DFT results

Compound & Symmetry & Theory & Remark & Result \\
\hline
Ce1 Ge4 Mn2 O12 & #125 & r2SCAN & the magnetic order is undecided & largest atom-resolved magnetic moment 4.05 Bohr magnetons; magnetisation μ$_{0M}$ 0.49 T; magnitude of the spin polarisation of the Fermi-level density of states 100 %; energy of the lowest non-ferromagnetic order relative to the ferromagnetic state -1 meV per magnetic atom \\
In$_{8}$Co & P$\bar{6}$2m & r2SCAN & the magnetic order is undecided & largest atom-resolved magnetic moment 0.63 Bohr magnetons; magnetisation μ$_{0M}$ 0.00 T; magnitude of the spin polarisation of the Fermi-level density of states 0.00 %; energy of the lowest non-ferromagnetic order relative to the ferromagnetic state -4 meV per magnetic atom \\
Nb$_{4}$PbSr$_{23}$O$_{32}$ & Cm & r2SCAN & - & largest atom-resolved magnetic moment 0.41 Bohr magnetons; magnetisation μ$_{0M}$ 0.00 T; energy of the lowest non-ferromagnetic order relative to the ferromagnetic state -6 meV per magnetic atom \\
YGd$_{3}$O$_{6}$ & R$\bar{3}$ & r2SCAN+rVV10 & - & largest atom-resolved magnetic moment 6.84 Bohr magnetons; magnetisation μ$_{0M}$ 0.00 T; energy of the lowest non-ferromagnetic order relative to the ferromagnetic state -4 meV per magnetic atom \\
Ir$_{2}$Ra$_{3}$O$_{9}$ & R$\bar{3}$c & r2SCAN & - & largest atom-resolved magnetic moment 0.95 Bohr magnetons; magnetisation μ$_{0M}$ 0.00 T; energy of the lowest non-ferromagnetic order relative to the ferromagnetic state -76 meV per magnetic atom \\
Ir$_{2}$MgBa$_{3}$O$_{9}$ & P6$_{3}$/mmc & r2SCAN & the magnetic order is undecided & largest atom-resolved magnetic moment 0.79 Bohr magnetons; magnetisation μ$_{0M}$ 0.23 T; magnitude of the spin polarisation of the Fermi-level density of states 99 % \\
orthorhombic VCaO$_{3}$ & - & PBEsol & the magnetic order is undecided & largest atom-resolved magnetic moment 0.05 Bohr magnetons; magnetisation μ$_{0M}$ 0.02 T; magnitude of the spin polarisation of the Fermi-level density of states 4 %; energy of the lowest non-ferromagnetic order relative to the ferromagnetic state -2 meV per magnetic atom \\
MnNi$_{2}$Te$_{3}$ & Pmmn & r2SCAN+rVV10 & - & largest atom-resolved magnetic moment 3.67 Bohr magnetons; magnetisation μ$_{0M}$ 0.00 T; magnitude of the spin polarisation of the Fermi-level density of states 0.00 %; energy of the lowest non-ferromagnetic order relative to the ferromagnetic state -21 meV per magnetic atom \\